crystal  symmetry  system  theory  remark  result
InP  -  W incorporated on the In sublattice (WIn), neutral, 1 unpaired electron, 1e20 defects/cm³, 300 K, relaxation-time approximation  r2SCAN + T-matrix and Boltzmann transport  this method missed its lab check; leaves out scattering by the defect's spin or reorientation; sensitive to a small gap between the defect's levels  frequency at which the cumulative κL reaches 50% of its total 1.2 THz; phonon mean free path at 50% cumulative thermal conductivity 510 nm
theta-Al2O3  -  N-F pair (NO–FO), charge +1, spin 1/2, on the O site with 3 Al at a mean 1.83 Å and the O site with 3 Al at a mean 1.79 Å, about C1 symmetry, nucleus: O with 3 Al at 1.76 to 1.90 Å, 2.62 Å from the atom with the most spin  HSE06  -  isotropic hyperfine parameter a for ¹⁷O -22.0 MHz; ¹⁷O dipolar hyperfine coupling T (A∥ = a_iso + 2T) -9.79 MHz; ¹⁷O nuclear quadrupole coupling e²Qq/h 2.99 MHz; EFG asymmetry (Vxx − Vyy)/Vzz 0.37; integrated spin magnetization in the atom's Voronoi volume 0.056 electrons; local s-channel spin population (PAW-sphere projection) 0.003 electrons
α-cristobalite SiO2(101) with single silanols (one OH per surface Si) at 4.9 per nm²  -  reaction O-H* + Fe(acac)3 → O-Fe(acac)2* + Hacac (first ligand exchange), 1.63 nm² cell  HSE06-D3(BJ)//r2SCAN+rVV10  not checked against measurements  adsorption energy prior to reaction, negative for binding -1.39 eV; energy of the separated products relative to the separated reactants -0.77 eV; best-site reaction energy including product desorption, from separated reactants to separated products (best of the sites found) -0.97 eV; energy of reaction from isolated reactants to adsorbed products, before any product desorbs -1.37 eV; desorption energy of the gaseous product 0.60 eV
one-electron reductive loss of H2O from aqueous [WO2F2(H2O)2] giving [WOF2(OH)2]⁻  -  -  ωB97M-V/SMD//B3LYP-D4 with no outer waters and a literature proton hydration energy  this method missed its lab check; the method's mean absolute error on like measurements is 0.49 V  standard electrode potential vs SHE -0.32 V
monoclinic HfO2  P2_1/c, monoclinic  W-Sn pair (WHf–SnHf), charge 0, spin 1, about C1 symmetry, nucleus: O with 1 W at 2.13 Å and 3 Hf at 2.14 to 2.26 Å, 2.13 Å from the atom with the most spin  HSE06  -  oxygen-17 hyperfine interaction tensor eigenvalue closest to zero 0.28 MHz; ¹⁷O A-tensor eigenvalue of intermediate magnitude 4.58 MHz; oxygen-17 hyperfine interaction tensor eigenvalue farthest from zero -5.47 MHz; A_iso^core(¹⁷O) 1.42 MHz
amorphous In-Ga-O with In:Ga = 1:1  -  H atom (neighbours Ga at 1.64 Å (which has 3 O), In at 1.91 Å (4 O); nearest O at 2.29 and 2.40 Å) at an O vacancy holding one H (charge -1; as H on metal; the missing O was bonded to 1 In and 3 Ga; nearest metals In at 1.5 Å, Ga at 1.7 Å, Ga at 2.1 Å, Ga at 2.7 Å and Ga at 3.0 Å)  LAK on r2SCAN geometries  such values missed their lab check, which had only other elements; a learned potential made the glass; metals trap two of the electrons, and in HSE06 such forms are almost never as stable as charge +1; includes a lasting rearrangement of the glass  ²H C_Q 0.076 MHz; electric-field-gradient (EFG) asymmetry η 0.39
Ti3SiC2  P6_3/mmc, hexagonal  vacancy-assisted Sn migration, on Si's site, paired with a vacancy of Si  RPBE on r2SCAN geometries  not checked against measurements; activation energies built on it missed their lab check  barrier to migration parallel to the (001) plane 0.81 eV; maximum saddle-point energy of the dopant-moving jumps, with the lowest dopant–vacancy pair as zero 0.81 eV
gaseous TaF5(SMe2)  -  name: (dimethyl sulfide)pentafluorotantalum  binary-encounter-Bethe (BEB) theory on G0W0 levels//ωB97X-D3(BJ)  not checked against measurements  total ionization cross section at an incident electron energy of 100 eV 18.6 Å²; total ionization cross section at an incident electron energy of 200 eV 16.1 Å²; total ionization cross section at an incident electron energy of 500 eV 10.2 Å²; total ionization cross section at an incident electron energy of 1000 eV 6.36 Å²